Calculated properties

* reconstructed (101) surface of α-cristobalite SiO2 with NH2, with 0.6 HF per nm² adsorbed, 1.63 nm^2 surface supercell: r2SCAN+rVV10 (remark: the surface is metastable, as it has a lower form) mean Bader charge before the modification (surface Si bonded to 1 F of the added atoms) 3.33 e, mean Bader charge after the modification (surface Si bonded to 1 F of the added atoms) 3.37 e, mean length of the intact back bonds to O before the modification (surface Si bonded to 1 F of the added atoms) 1.621 Å, mean length of the intact back bonds to O after the modification (surface Si bonded to 1 F of the added atoms) 1.605 Å
* gas-phase dissociation SeMe(NEt2)⁺ → SeMe + NEt2⁺ (rearranged): ωB97M-V//ωB97X-D3(BJ) (remark: not checked against measurements; the ion is at best metastable) dissociation energy at 0 K -0.10 eV
* Si dangling bond backed by two Si and one Ge near the SiO2/Si0.5Ge0.5(001) interface, with the Si0.5Ge0.5 strained to Si, 0.8 Å into the Si0.5Ge0.5 from interface 2, total charge 0, reaction: Si-H + H′2 → Si-H′ + HH′: RPBE (remark: one path at one site in one model; the same calculation in HSE06 missed its lab check) energy of the initial state relative to the neutral passivated site alone and H2 in the gas 0.57 eV, energy of the transition state relative to the neutral passivated site alone and H2 in the gas 2.82 eV, energy of the final state relative to the neutral passivated site alone and H2 in the gas 0.95 eV
* otherwise clean AlN(10-10), reaction H2O(g) + Cl* → OH* + HCl(g) (exchange with a surface group; the molecule's H atom bonds to the surface group's Cl atom, and the rest of the molecule stays on the surface) at a surface Al atom, a neighbouring N bears H, 1.23 nm² cell: r2SCAN+rVV10 (remark: the saddle may be that of another motion) H-Cl distance at the transition state (a bond that the reaction forms) 1.30 Å, O-H distance at the transition state (a bond that the reaction breaks) 2.30 Å, Al-Cl distance at the transition state (a bond that the reaction breaks) 3.48 Å, lower bound on the transition state's imaginary frequency 59 cm-1
* gas-phase proton-transfer reaction PtF6 + HBr → PtBrF5 + HF: PBE0-D3(BJ)//ωB97X-D3(BJ) (remark: the same calculation in ωB97M-V missed its lab check on activation energies; strong spin-orbit coupling is left out) transition-state enthalpy at 298 K (relative to the separated reactants, triplet path, step 2 of 2) -51.1 kJ/mol
* polar orthorhombic hafnium dioxide (space group Pca21), C_{O}-Zr_{Hf} associate, charge +1, spin 1/2, on the O site with 4 Hf at a mean 2.18 Å, about C1 symmetry, nucleus: Zr with 7 O at 1.97 to 2.80 Å and 1 C at 2.25 Å, part of the defect, 2.25 Å from the atom with the most spin: PBEsol on HSE06 geometries (remark: the isotropic part is numerically unsure by about 3 MHz; the electron may be partly the host's own; the isotropic part lacks core polarization) isotropic ⁹¹Zr hyperfine coupling a 6.67 MHz
* bare Ru(10-10) following hydrogen adsorption, 8.7 × 10¹⁴ cm⁻² H added, 0.92 nm^2 surface supercell: rev-vdW-DF2//r2SCAN+rVV10 (remark: its electronic state is in doubt; r2SCAN+rVV10 missed its lab check on level shifts; r2SCAN+rVV10's magnetism here may be an artefact) work function 5.73 eV, change in work function from the unmodified surface 0.72 eV
* (2×1)-reconstructed Si(001) slab with the remaining surface sites capped by Cl atoms, reaction I* + H* → HI(g) (recombinative desorption) at the two atoms of one dimer (Ge-I and Ge-H), slab area 2.36 nm² per cell: r2SCAN+rVV10 change in the cell's outward dipole (at the transition state, from the surface before the step) 0.33 e Å, Hirshfeld charge of the reacting I atom (at the transition state) 0.20 e, Hirshfeld charge of the reacting H atom (at the transition state) 0.04 e, change in the cell's outward dipole (after the step, with any gaseous product gone, from the surface before the step) 0.02 e Å
* niobium disilicide (NbSi2) (space group P6222), isolated [2-1-10] nanowire with a diameter of 1.18 nm, made, 36-atom Nb12Si24 repeat unit, axial transport at 300 K: PBEsol on rescaled r2SCAN geometries (remark: not checked against measurements; partly reconstructed from the ideal cut; functionals differ widely on its moments; its moments gain little, and may vanish with more k-points) ballistic conductance (Fermi level shifted by -0.2 eV) 2.49 G₀, ballistic conductance (Fermi level shifted by -0.1 eV) 1.89 G₀, ballistic conductance (Fermi level shifted by +0.1 eV) 2.32 G₀, ballistic conductance (Fermi level shifted by +0.2 eV) 2.23 G₀
* gaseous VCl3(NEt2), name: trichloro(diethylamido)vanadium: r2SCAN-D4//ωB97X-D3(BJ) (remark: not checked against measurements) vertical ionization energy 7.86 eV, vertical electron affinity 1.92 eV, adiabatic electron affinity 2.45 eV, anion vertical detachment energy 2.74 eV
* β-Si3N4(0001) terminated with 6.0 NH2/nm² and 6.0 NH/nm², etch step (*N)2Si(OH)2 + H2O(g) + NH3(g) → (*N)Si(OH)3 + *NH + NH3(g) (H2O breaking the Si-N back bond, with NH3 as the proton's relay; once the site has reacted with 1 H2O; the site also has a dative bond to *NH2), 1.50 nm^2 surface supercell: r2SCAN+rVV10 (remark: other bonds change too; the saddle covers only a later part of the step) zero-point correction to the activation barrier (from the adsorbed state) -0.06 eV, zero-point correction to the transition-state energy (relative to the separated reactants) 0.13 eV
* HfN(100) + 29.4 F/nm² (adsorbed on the bare surface), removal of one surface atom as HfF4(g), 0.81 nm^2 surface supercell: r2SCAN+rVV10 (remark: not checked against measurements; a rebuilt layer, which a real surface needn't reach; an upper bound; the slab may be too thin) removal energy (at the easiest site found, with any ligands taken from the surface) 3.57 eV
* unsaturated bond on a Si atom bonded to three O atoms, close to the interface of SiO2 on Si0.75Ge0.25(110) strained to match Si, 4.3 Å into the amorphous SiO2 from interface 2, total charge 0, reaction: Si• + H2O → Si-OH + H: RPBE (remark: one path at one site in one model; an end point may not be fully relaxed; r2SCAN's zero-point terms may not suit the hybrids; not checked against measurements) energy of the transition state relative to the neutral dangling bond alone and H2O in the gas 0.62 eV
* the reaction CoCl2* + H* → CoCl* + HCl* on Al/Co-terminated CoAl(110) precovered with 6.6 H per nm², 0.91 nm² cell: harmonic transition-state theory on optB88-vdW//rev-vdW-DF2 (remark: the same calculation in rev-vdW-DF2 missed its lab check on clean surfaces' barriers; only an estimate, as no saddle converged) log10 of the forward rate constant in s⁻¹ (200 °C, per site at unit coverages) -0.2, log10 of the forward rate constant in s⁻¹ (300 °C, per site at unit coverages) 2.3, log10 of the forward rate constant in s⁻¹ (400 °C, per site at unit coverages) 4.0, log10 of the backward rate constant in s⁻¹ (300 °C, per site at unit coverages) 10.8
* gaseous Ga(iPr), name: isopropylgallium: binary-encounter-Bethe (BEB) theory on G0W0 levels//ωB97X-D3(BJ) (remark: this method missed its lab check) peak total electron-impact ionization cross section 12.9 Å²
* bare Ir(111), ordered monolayer of the carboxylic acid C7H6O2 (R-COOH → RCOO* + ½ H2, R = phenyl), 4.49 molecules per nm², 2 per cell: BEEF-vdW on rev-vdW-DF2 geometries (remark: not checked against measurements; a thicker slab probably binds a little more strongly) reaction energy per molecule (from the uncoated surface and the gas, negative if favourable) -0.63 eV